Calculated properties

ordered Hf₀.₂₅Zr₀.₇₅InN₂ [I4mm, No. 107] was studied in vdW-DF2 (remark: doubtful: it includes the strain energy of another functional's geometry), where its energy relative to the composition-weighted average of HfInN₂ and ZrInN₂ in their P4/nmm forms equals -1.124 meV per atom.